Computed values

## splitting of an adsorbed C2H2 molecule into 2 CH adspecies on Rh(100)
r²SCAN+rVV10//rev-vdW-DF2 results
remark: the same calculation in rev-vdW-DF2 missed its lab check
ETS − EIS, with the adsorbed reactant as initial state: 1.19 eV
TS energy vs. gas-phase reactant: -2.47 eV